DFT results

[r²SCAN+rVV10] KTa3W2Ru4As2 (P4/mmm): elastic shear modulus = 69 GPa, modulus of elasticity in tension = 179 GPa
[r2SCAN] Fe2CoNiP8 (iron cobalt nickel phosphide) (P1): elastic shear modulus = 130 GPa, modulus of elasticity in tension = 310 GPa
[r2SCAN] Nb3Ru4Al8 (Fm-3m): elastic shear modulus = 96 GPa, modulus of elasticity in tension = 244 GPa
[r2SCAN] LaCuSi (P63/mmc): elastic shear modulus = 48 GPa, modulus of elasticity in tension = 122 GPa
[r2SCAN] Mg-Co-Ni-Ir compound Mg2CoNiIr2 (Ama2): elastic shear modulus = 68 GPa, modulus of elasticity in tension = 180 GPa
[r2SCAN] Nb6IrSn (Pm-3): elastic shear modulus = 85 GPa, modulus of elasticity in tension = 224 GPa
[r2SCAN] La-Ni-Zn compound LaNiZn (C2/m): elastic shear modulus = 25 GPa, modulus of elasticity in tension = 66 GPa
[r2SCAN] PdHfO4 (palladium hafnium oxide) (P2/c): elastic shear modulus = 81 GPa, modulus of elasticity in tension = 215 GPa